{"compound": "L12 Fe3Ni", "method": "rSCAN", "calculated E_gap [eV]": 0.0}
{"compound": "SnPbSTe", "space_group": "R3m", "method": "LDA", "average volume per atom [Å3/atom]": 27}
{"compound": "monoclinic Li2ZrO3", "space_group": "C2/c, No. 15", "method": "GGA-PBEsol", "average high-frequency dielectric constant": 4.214, "polarization-averaged long-wavelength refractive index": 2.053}
{"compound": "karrooite (MgTi2O5)", "space_group": "Cmcm, No. 63", "system": "(001) slab, t_film = 15.0 Å", "method": "GGA-PBE", "ionization potential (IP) [eV]": 6.1}
{"compound": "Mo4S6SeTe", "space_group": "Pm, No. 6", "system": "substitutional Bi impurity at the S site (site 5 of 6), 1-in-12 replacement", "method": "PBE+D3(BJ)", "a [Å]": 5.576, "b-axis length [Å]": 3.223, "c lattice constant [Å]": 12.61, "mean distance between the dopant and its 3 nearest neighbours [Å]": 2.866, "ΔV_atom/V_atom [%]": 2.901}
{"compound": "MgCdCl2Br2", "space_group": "Cm, No. 8", "method": "PET-OMAD-S+D3(BJ) (machine-learned potential)", "B0 [GPa]": 24}
{"compound": "half-Heusler HfNiSn", "space_group": "F-43m", "method": "GGA-PBE", "E_form [eV per atom]": -0.6}
{"compound": "TeSe5", "space_group": "P1", "system": "neutral Te interstitial, 30-atom cell", "method": "r²SCAN", "remark": "doubtful", "calculated maximum gap around the Fermi energy [eV]": 0.483, "calculated energy of the lowest unoccupied state relative to the highest occupied state [eV]": 0.483}
{"compound": "Fe-Co-Ni compound FeCo2Ni4", "space_group": "R-3m, No. 166", "system": "(11-20) slab, t_film = 3.7 Å", "method": "GGA-PBEsol", "vacuum work function [eV]": 4.5}
{"compound": "MoSi3C4", "space_group": "P3m1, No. 156", "system": "neutral Si-site vacancy (site 1 of 3), vs. pure elements, 32 atoms/cell", "method": "PW91", "remark": "doubtful: it includes the strain energy of another functional's geometry", "ΔEf [eV]": 4.8}
{"compound": "scandium indium selenide ScInSe3", "space_group": "P3m1, No. 156", "system": "freestanding sheet, N = 2 layers", "method": "r²SCAN+D3(BJ)", "calculated E_gap [eV]": 0.0}
{"compound": "AuBi2", "system": "(111) film, about 8 Å thick, with Sb for the outermost Bi", "method": "GGA-PBE", "vacuum work function [eV]": 4.5}
{"compound": "GeSi4C (11-20)", "space_group": "P3m1, No. 156", "system": "t_film = 5.5 Å", "method": "r²SCAN", "vacuum work function [eV]": 5.0}
{"compound": "AlBNP", "space_group": "P3m1", "system": "neutral N vacancy, 36-atom cell", "method": "mBJ", "calculated energy of the lowest unoccupied state relative to the highest occupied state [eV]": 0.000}
{"compound": "Ge3Si3N8", "space_group": "R3, No. 146", "system": "neutral Ge-site vacancy, 28-atom supercell", "method": "TPSS", "net spin magnetisation per cell [μ_B]": 4, "maximum local spin moment [μ_B]": 0.530}
{"compound": "L10 PdPt (110)", "system": "t_film = 13.6 Å", "method": "EAM (force field)", "surface energy [J m-2]": 2.0}
{"compound": "ZrGe2Si3O12", "space_group": "P1, No. 1", "method": "GGA-PBEsol", "average volume per atom [Å3/atom]": 14}
{"compound": "platinum nickel telluride Pt2NiTe3", "system": "slab model of the (100) surface, ~8 Å thick, indexed on the ordered crystal's axes, outermost Te replaced by S", "method": "GGA-PBEsol", "vacuum work function [eV]": 5.0}
{"compound": "Bi2O2Se (101)", "space_group": "I4/mmm, No. 139", "system": "t_film = 11.1 Å", "method": "GGA-PBE", "E_vac − E_CBM [eV]": 3.3}
{"compound": "CuNiAl", "space_group": "I4mm", "method": "GGA-PBE", "average volume per atom [Å3/atom]": 12}
{"compound": "TaNbCN", "space_group": "Pmm2, No. 25", "system": "substitutional O impurity at the C site (next to 2 Nb and 4 Ta), 1-in-8 replacement", "method": "r²SCAN", "electronic density of states near the Fermi level (within about 0.4 eV) [states/eV per atom]": 0.424}
{"compound": "Na3LiBr3Cl", "space_group": "R3m, No. 160", "method": "PET-OMat-S (machine-learned potential)", "S-wave velocity of the polycrystalline material [km s⁻¹]": 1.270, "Debye temperature from elastic wave velocities [K]": 134.8}
{"compound": "InGaPAs", "space_group": "P3m1, No. 156", "system": "substitutional Pb impurity at the In site, 1-in-9 replacement", "method": "PBEsol+D3(BJ)", "remark": "doubtful", "net spin magnetisation per cell [μ_B]": 0.249, "maximum local spin moment [μ_B]": 0.045}
{"compound": "wurtzite BP (10-10)", "space_group": "P63mc, No. 186", "system": "t_film = 16.6 Å", "method": "r²SCAN", "remark": "doubtful: it includes the strain energy of another functional's geometry", "surface energy [J m-2]": 1.6}